Computed values

## Ru(acac)2(CO)2 adsorbed on Al-terminated RuAl(100) precovered with 1.9 acac per nm², 1.61 nm² cell, acac: acetylacetonate
rev-vdW-DF2 results
remark: an adsorbed state may be short-lived
work function change on adsorption: 1.10 eV

## non-crystalline Nb2O5, reaction Nb-O + NH3 → Nb-NH2 + H-O of one molecule with one Nb-O bond, a single typical 2.01 Å bond between the attacked Nb (bound to 5 O) and the leaving O (bound to 3 Nb, angles to the bond 105° and 124°)
PBE0-D3(BJ) on r2SCAN+rVV10 geometries results
remark: not checked against measurements; a learned potential made the glass; other bonds change too; the search is unsure in glasses with a metal
energy of the molecule beside the bond before it reacts (relative to the free gas and the empty glass): -0.09 eV

## non-crystalline GeS2, reaction Ge-S + HCl → Ge-Cl + H-S of one molecule with one Ge-S bond, one site chosen for a low-lying TS, d(Ge–S) = 2.34 Å, ∠Ge–S–Ge = 83°, 2 S on the attacked Ge, 2 Ge on the leaving S
transition-state theory on r2SCAN+rVV10 results
remark: not checked against measurements; a learned potential made the glass; may be several orders of magnitude too high; no tunnelling or back reaction
log10 of the rate constant in s⁻¹ (once the molecule is beside the bond, 25 °C): 10.4
log10 of the rate per bond in s⁻¹ (in equilibrium with the gas at 1 bar, 25 °C): 4.2

## amorphous In2O3 (a-In2O3), O atom (bonded to 3 In; 3.13 Å from the defect) at an O vacancy holding one H (charge -1; as H on metal; the missing O was bonded to 3 In; nearest metals In at 1.7 Å, In at 1.9 Å, In at 2.2 Å, In at 3.3 Å and In at 3.7 Å)
DFT (r2SCAN) results
remark: such values missed their lab check; a learned potential made the glass; the structure isn't a minimum in HSE06; it may ionize in a larger cell; metals trap two of the electrons, and in HSE06 such forms are almost never as stable as charge +1
quadrupole coupling C_Q of ¹⁷O: 4.85 MHz
field-gradient asymmetry η: 0.33

## the aqueous oxidation of the Si-Si bond of SiH3-SiH3 (a cluster model of silicon) by Br2, 3 further explicit waters, etchant at 1 mol/L, one-step oxidation
ωB97M-V/SMD//B3LYP-D4 results
remark: this method missed its lab check
Gibbs energy of the reactant complex relative to the separated reactants (25 °C): 33.3 kJ/mol
Gibbs energy of the transition state relative to the separated reactants (Si-O forms, Si-Br forms, Si-Si breaks and Br-Br breaks, 25 °C): 90.9 kJ/mol
Gibbs energy of the product complex relative to the separated reactants (25 °C): -285.2 kJ/mol

## SiH2Cl2 adsorbed on Co/Si-terminated CoSi(100) precovered with 3.2 Me-amd per nm², 1.56 nm² cell, Me-amd: N,N'-dimethylacetamidinate
rev-vdW-DF2 results
remark: it may split as it lands; the layer has a lower arrangement that the search missed
Cl-Si bond length within the adsorbate: 2.07 Å
Si-H bond length within the adsorbate: 1.48 Å

## Si2CN4 [Aea2], Na on Si's site, with the pure elements as reservoirs
r2SCAN with HSE06 band edges results
remark: not converged with the cell's size; an unsure finite-size correction; not checked against measurements
formation energy with Fermi level in mid gap: 5.92 eV
most stable charge with Fermi level in mid gap: -3 e

## pristine monoclinic HfO2(-111), O atom (in ClOS; bonded to S, and to Hf of the surface) of reacted SOCl2 (split into ClOS (on Hf and O) and Cl (on Hf)), surface concentration Γ = 0.76 nm⁻²
r2SCAN ΔSCF on r2SCAN+rVV10 geometries results
remark: its lab check passed, but had no case like this; other products may be lower
core-level O 1s binding energy (from the vacuum level of the adsorbate-free surface, calibrated to one measured line): 537.83 eV
core-level O 1s binding-energy shift (relative to the substrate's own line): 2.35 eV
initial-state part of the O 1s shift (relative to the substrate's own line): 1.91 eV
final-state (screening) part of the O 1s shift (relative to the substrate's own line): 0.44 eV